First-principles data

vdW-DF-cx run on Co₂Ni₂PdSi₁₀ (No. 44) (remark: doubtful: it includes the strain energy of another functional's geometry) finished: energy of mixing from Co2Ni3Si10 and Co2Pd3Si10 in the Immm structure = 8.299 meV/atom